First-principles data

Formula & Space group & System & Functional & Excess of the least direct gap over the band gap by G0W0 from r2SCAN [eV] \\
\hline
Ba1 S6 Th1 & Pm$\bar{3}$ & start: r²SCAN & G0W0 from r2SCAN & 0.07 \\
LiAlO2 & Pna21 & - & G0W0 from r2SCAN & 0.22 \\
LaMoN3 & Pna21 & start: r²SCAN & G0W0 from r2SCAN & 0.00 \\
LaAgOSe & P4/nmm & - & G0W0 from r2SCAN & 0.00 \\
As2 Rb2 Si1 & Ibam & - & G0W0 from r2SCAN & 0.39 \\
Pd3 Rb2 Se4 & Fddd & start: r²SCAN & G0W0 from r2SCAN & 0.10 \\